First-principles data

Task: estimate the BEEF-vdW on rescaled rev-vdW-DF2 geometries result for a layer of atomic H on stepped Rh(211) (hydrogen coverage 9.9 nm⁻²) (remark: the same calculation in rev-vdW-DF2 missed its lab check on pure metals).
Answer: E_ads per H atom (reference ½ H2 gas, exothermic < 0) -0.30 eV